Calculated properties

## O vacancy with one extra N atom near the interface between (001)-oriented bixbyite In$_2$O$_3$ and an amorphous Al$_2$O$_3$ overlayer, in bixbyite In$_2$O$_3$, 7.3 Å from interface 1
HSE06 results
remark: one site in one model; includes a wider rearrangement of the stack; this method missed its lab check
charge-transition level (+3/+2) above the valence band edge of bixbyite In$_2$O$_3$: 1.07 eV